{"compound": "tetragonal Pd4 Se1", "space_group": "P-42_1c, #114", "system": "(001) surface plane, 5.6 Å thick layer", "method": "GGA-PBE", "remark": "doubtful: it includes the strain energy of another functional's geometry", "surface energy [J/m2]": 0.83}
{"compound": "Ge1 Ni2 Si1", "system": "(010) film, around 12 Å in thickness, indices relative to the ordered structure's axes, outermost Ge exchanged for Ti", "method": "GGA-PBE", "density of states within about 0.2 eV of the Fermi level [states/eV per atom]": 0.658, "spin polarisation near the Fermi level [%]": 5.73, "largest spin moment on one atom [μB]": 0.162}
{"compound": "rhombohedral Co1 Rh1", "space_group": "R-3m, #166", "method": "GGA-PBEsol", "net moment [μB/atom]": 1.05}
{"compound": "hexagonal Al1 In1 O3", "space_group": "P6_3/mmc, #194", "system": "(10-10) surface plane, 8.5 Å thick layer", "method": "GGA-PBEsol", "mean distance to the nearest neighbour [Å]": 1.906, "distance between the film's outermost nuclei [Å]": 7.670, "shortest distance between two atoms [Å]": 1.751}
{"compound": "FePbGeTaO6", "space_group": "F-43m", "method": "RPBE", "remark": "doubtful: it includes the strain energy of another functional's geometry", "energy of mixing from FePb2TaO6 and FeGe2TaO6 in the Fm-3m structure [meV/atom]": 35.79}
{"compound": "rhombohedral Ga3 In1 Mg2 O8", "space_group": "R-3m, #166", "system": "neutral missing O atom (next to 2 Ga, 1 In and 1 Mg), 28-atom supercell", "method": "r2SCAN meta-GGA", "computed widest gap near the Fermi level [eV]": 1.906, "computed gap between filled and empty levels [eV]": 1.906}
{"compound": "trigonal S2 Se2 Ti1 Zr1", "space_group": "P3m1, #156", "system": "neutral native Se interstitial, 24-atom supercell at -3% equibiaxial strain parallel to (0001), pure elements as reservoirs", "method": "SevenNet-l3i5+D3(BJ) (machine-learned potential)", "defect formation energy [eV]": 0.88}
{"compound": "tetragonal hafnium titanate", "space_group": "I-4m2, #119", "system": "substitutional F on the O site (next to 1 Hf and 2 Ti), substitution level 1/20", "method": "TPSS", "remark": "doubtful", "net spin moment of the cell [μB]": 0.110, "largest spin moment on one atom [μB]": 0.032}
{"compound": "cubic Ge3 Si5", "space_group": "P-43m, #215", "method": "DFT-LDA", "shear modulus (Hill average) [GPa]": 63.36, "Young's modulus (Hill average) [GPa]": 153.5, "Poisson's ratio (Hill average)": 0.211, "Vickers hardness (empirical estimate) [GPa]": 9.567, "longitudinal speed of sound in a polycrystal [km/s]": 6.878, "transverse speed of sound in a polycrystal [km/s]": 4.161}
{"compound": "MoFeCo2P2", "space_group": "P-62m", "system": "neutral N interstitial, 36-atom cell, from the pure elements", "method": "GGA-PBE", "defect formation energy [eV]": 2.47}
{"compound": "hexagonal Al5 Rh2", "space_group": "P6_3/mmc, #194", "system": "neutral missing Al atom (next to 4 Al and 3 Rh), 28-atom supercell", "method": "GGA-PBEsol", "density of states within about 0.4 eV of the Fermi level [states/eV per atom]": 0.320}
{"compound": "wolframite-type scandium orthoniobate", "space_group": "P2/c, #13", "system": "(001) surface plane, 5.1 Å thick layer", "method": "GGA-PBEsol", "electron affinity [eV]": 4.07}
{"compound": "trigonal C2 I1 Y3", "space_group": "P-3m1, #164", "system": "substitutional P on the C site, substitution level 1/8", "method": "GGA-PBE", "computed widest gap near the Fermi level [eV]": 0.209, "computed gap between filled and empty levels [eV]": 0.000}
{"compound": "cubic Pb1 Sn1 Ta6", "space_group": "Pm-3, #200", "method": "PW91", "remark": "doubtful: the average over energy may be far from the value at the Fermi level itself, and can even change the other way", "density of states within about 0.4 eV of the Fermi level [states/eV per atom]": 0.904}
{"compound": "tetragonal Cd1 Mo1 O6 Te1", "space_group": "P-42_1m, #113", "system": "sheet, 1L", "method": "PBE+D3(BJ)", "mean electron mass [m_e]": 1.11}
{"compound": "monoclinic Al4 As2 In1 P3", "space_group": "Cm, #8", "method": "GGA-PBE", "computed band gap [eV]": 1.26}